Computed values

- tetragonal NiAl9 (P4/mmm, #123): r2SCAN meta-GGA density 3.33 g/cm³, energy above competing phases 39 meV/atom, cohesive energy 3.83 eV/atom, states at Fermi level 0.37 per eV per atom
- monoclinic CuCdAlS3 (Cm, #8): HSE06 hybrid DFT volume 20.8 Å³/atom
- Ba5Ti2N6 (P-1): HSE06 hybrid DFT formation energy -1.06 eV/atom
- orthorhombic AuVO3 (Fmmm, #69): r2SCAN meta-GGA net magnetic moment 0.00 μB/atom
- CsAgTe (P63/mmc): r²SCAN+rVV10 density 5.55 g/cm³, energy above competing phases -31 meV/atom, cohesive energy 2.91 eV/atom
- LiSrB2 (I4/mmm), (001) surface: r²SCAN+rVV10 work function 3.59 eV
- tetragonal Al2GeSe (I-42d, #122), (110) slab: r2SCAN meta-GGA surface energy 0.73 J/m2
- tetragonal CaPb4Te5 (I4/m, #87): HSE06 hybrid DFT calculated least direct gap 1.69 eV
- La3Ni3Si7 (Amm2), (110) surface, no spin: r2SCAN meta-GGA surface energy 1.35 J/m2
- monoclinic Na3Cu9Hf4Ti2O18 (C2, #5): r2SCAN meta-GGA shear modulus 43 GPa, Young's modulus 115 GPa
- KSrLa3Te10 (I4mm): r2SCAN meta-GGA width of the clear window above the lowest plasmon 0.00 eV, width of the hyperbolic range of photon energy 1.85 eV, chroma C* 30, lightness L* 65, redness a* 27, yellowness b* 13
- tetragonal ordered GaSb0.5P0.5 (I-42d, #122), temperature: 600, carriers: electrons, doping: 19: r²SCAN's bands with HSE06's correction to the gap (with spin-orbit coupling) calculated band gap with spin-orbit coupling 1.52 eV
- LiCd5As3Se (Ibca), temperature: 300: Boltzmann equation in r²SCAN+rVV10 mean lattice thermal conductivity at 300 K by the Boltzmann equation in r2SCAN 0.49 W/(m K), lattice thermal conductivity in its worst direction at 300 K by the Boltzmann equation in r2SCAN 0.42 W/(m K), ratio of the best direction's lattice thermal conductivity to the worst's at 300 K by the Boltzmann equation in r2SCAN 1.34, mean width of the phonons, as a share of their frequency, in r2SCAN with dispersion forces at 300 K 6.4 %, share of the lattice thermal conductivity that is tunnelling between modes in r2SCAN with dispersion forces at 300 K 48 %
- Sr4Bi3 (I-43d): r²SCAN+rVV10 calculated band gap 0.00 eV
- monoclinic NaAg7Ta8O24 (Pm, #6): at 0 K, r²SCAN largest clamped Pockels coefficient r 65.42 pm/V, largest clamped n³r over the permittivity along the field 5.85 pm/V, clamped n³r in the best direction 888.9 pm/V
- Hf4O5N2 (I4cm), (101) surface: r2SCAN meta-GGA surface energy 1.76 J/m2
- rhombohedral InGa3Bi3As (R3m, #160): Meep, on r²SCAN wire-grid extinction ratio at 365 nm 50.3 dB, wire-grid transmittance at 365 nm 60 %
- orthorhombic BAsO3 (Fdd2, #43): r2SCAN meta-GGA net magnetic moment 0.00 μB/atom
- monoclinic BeGaHfN3 (Cc, #9): r2SCAN meta-GGA (remark: without LO-TO splitting) highest zone-center phonon frequency 717 cm-1
- hexagonal Cu3Co2AlO6 (P63/mcm, #193): r²SCAN+U shear modulus 78 GPa, Young's modulus 206 GPa
- rhombohedral Li2SnSe2Cl2 (R-3m, #166): r2SCAN meta-GGA volume 23.9 Å³/atom
- cubic Er2W3O12 (Ia-3d, #230): PBE0 volume 19.0 Å³/atom
- tetragonal Ta3Os (P4/mmm, #123), (110) slab: r2SCAN meta-GGA surface energy 2.94 J/m2
- rhombohedral Sn2SbTe (R-3m, #166): r²SCAN, from the optical spectrum plasma energy of the free electrons 6.66 eV
- La4Ti3O12 (P31c), (10-10) surface: r2SCAN meta-GGA surface energy 1.08 J/m2
- tetragonal Ag2ZnTiTe4 (I-42m, #121), temperature: 600, bands: hse06, carriers: holes, doping: 19: strained cells' stresses (r²SCAN) longitudinal modulus, as AMSET was given it 60 GPa
- monoclinic Lu2Zr4O11 (Cm, #8), start: r²SCAN, carriers: holes: G0W0@r²SCAN, with spin-orbit coupling where it matters, averaged at 300 K, over all directions mean hole mass by G0W0 2.03 mₑ
- orthorhombic LaRu2RhB2 (Cccm, #66): Meep, on r²SCAN wire-grid extinction ratio at 365 nm 37.2 dB, wire-grid transmittance at 365 nm 64 %
- rhombohedral Li2Ca2Cu3Zn12 (R-3m, #166), (01-12) slab: r2SCAN meta-GGA surface energy 1.15 J/m2
- lithium niobite (LiNbO2), start: r²SCAN: GW (G0W0@r²SCAN) calculated band gap 2.46 eV
- Ca3N2 (Pbca), temperature: 300: HSE06 hybrid DFT lattice thermal conductivity in its best direction at 300 K by the Boltzmann equation in HSE06 4.95 W/(m K), mean lattice thermal conductivity with one isotope of each element at 300 K by the Boltzmann equation in HSE06 4.56 W/(m K), share of the heat-carrying phonons' scattering that is by four-phonon collisions at 300 K by the Boltzmann equation in HSE06 3.0 %, free path beyond which half of the heat is carried at 300 K by the Boltzmann equation in HSE06 31.5 nm, lattice thermal conductivity along a at 300 K by the Boltzmann equation in HSE06 4.95 W/(m K), lattice thermal conductivity along b at 300 K by the Boltzmann equation in HSE06 4.39 W/(m K)
- NaZn2AlTe4 (I-42m), (101) surface: r²SCAN+rVV10 ionization energy 5.14 eV